ordered GaS0.5Se0.5, sheet | DFT-r2SCAN | lattice constant a: 3.682 Å | mean distance to the nearest neighbour: 2.399 Å | height between the outermost atoms: 4.660 Å | mean distance from S to its 3 nearest neighbours: 2.361 Å
hcp Y (space group P63/mmc), neutral Y interstitial, 36-atom cell, from the pure elements | PET-OMat-S (machine-learned potential) | formation energy: 2.58 eV
ordered ZrSi1.25Ge0.75 (space group Cm) | DFT-r2SCAN | density of states within about 0.4 eV of the Fermi level: 0.233 states/eV per atom
GeSi4 (space group Cm) | DFT-PBEsol | lattice constant a: 6.702 Å | lattice constant b: 19.36 Å | lattice constant c: 3.871 Å
Ga4AlP5 (space group Imm2), (100) surface, 7.8 Å film | DFT-PBEsol (remark: doubtful: it includes the strain energy of another functional's geometry) | surface energy: 0.90 J/m²
ordered In0.5Ga0.5N (space group P3m1), point defect In_Ga^0, 36 atoms/cell | DFT-PBEsol | mean outward shift of the defect site's first shell of neighbours: 0.151 Å | largest shift of a host atom: 0.154 Å
IrCoNiSi6 (space group Imm2) | DFT-PBEsol | volume: 13.6 Å³ per atom
2H-CuGaO2 (space group P63/mmc), F substituting for O, 6.25% F | DFT-PBEsol | lattice constant a: 2.990 Å | lattice constant c: 11.55 Å | mean distance from the doped site to its 4 nearest neighbours: 2.094 Å | change in volume per atom: 2.176 %